## IrF6 + PH3 → Ir(PH2)F5 + HF (gas-phase protonolysis)
r2SCAN-D4//ωB97X-D3(BJ) results
remark: the same calculation in ωB97M-V missed its lab check on transition metals' reaction enthalpies; spin-contaminated; a ground state's spin is unsure; a species has a lower, rearranged form; strong spin-orbit coupling is left out
reaction enthalpy at 298 K: -37.2 kJ/mol